Q: What does PET-OMat-S (machine-learned potential) give for nickel replacing aluminum (4-fold site) in Sr₂Pt₄Al₃Si (C222) (substituted fraction x = 1/9)?
A: The ΔE_sub is 1.06 eV.

Task: estimate the PBEsol result for arsenic replacing tin (site 4 of 8) in AuCuSn₂ (P3m1) (substituted fraction x = 1/24).
Answer: ΔE_sub 0.57 eV

Q: What does r2SCAN give for hafnium replacing vanadium in NbVO₅ (Pnma) (substituted fraction x = 1/4) (remark: doubtful)?
A: The ΔE_sub is 0.46 eV.

Task: estimate the rev-vdW-DF2 result for aluminum replacing magnesium in MgTaRuIr (F4̄3m) (substituted fraction x = 1/8) (remark: doubtful: it includes the strain energy of another functional's geometry).
Answer: ΔE_sub -0.69 eV

Q: What does PBEsol give for zirconium replacing niobium in NbS (P3̄m1) (substituted fraction x = 1/18)?
A: The ΔE_sub is -1.21 eV.

Task: estimate the PBEsol result for bismuth replacing tellurium (site 1 of 3) in Sr₆SeTe₅ (C2/m) (substituted fraction x = 1/15).
Answer: ΔE_sub 2.72 eV

Q: What does PET-OMat-S (machine-learned potential) give for lanthanum replacing barium in BaSbAs (P2₁/m) (substituted fraction x = 1/8)?
A: The ΔE_sub is -0.38 eV.

Task: estimate the rev-vdW-DF2 result for gallium replacing platinum in Y₄PtAl₃ (Pmm2) (substituted fraction x = 1/4) (remark: doubtful: it includes the strain energy of another functional's geometry).
Answer: ΔE_sub 1.30 eV